{"formula": "potassium strontium iridium hydride KSrIrH6", "sg": "F-43m", "xc": "G0W0 with spin-orbit coupling", "calculated band gap [eV]": 5.03}
{"formula": "LiBF4", "sg": "I4_1/amd", "xc": "hybrid DFT (HSE06)", "calculated band gap [eV]": 11.74}
{"formula": "scandium thallium carbide Sc2Tl2C", "sg": "P-3m1", "xc": "DFT (PBEsol)", "calculated band gap [eV]": 0.00}
{"formula": "copper indium tin sulfide Cu3In7Sn2S16", "sg": "Pmm2", "xc": "hybrid DFT (HSE06)", "calculated band gap [eV]": 1.14}